DFT results

| Formula | Space group | Theory | Remark | Highest Γ-point phonon frequency [1/cm] |
|---|---|---|---|---|
| PdSbSr | P63/mmc, no. 194 | HSE03+SOC | without LO-TO splitting | 197 |